First-principles data

With rev-vdW-DF2, we obtain for clean TiC(100) with adsorbed PH$_{3}$ (coverage 0.82 × 10¹⁴ cm⁻², molecular state) (remark: at best metastable, as a reacted form is lower in r2SCAN+rVV10) a shortest bond from adsorbate P to surface Ti of 2.64 Å.